In3SbTe2 in P-3m1, No. 164
functional: r2SCAN+rVV10
formation energy: -0.31 eV per atom

K47Mg8Hg2I63 in C2, No. 5
functional: r2SCAN+rVV10
formation energy: -1.52 eV per atom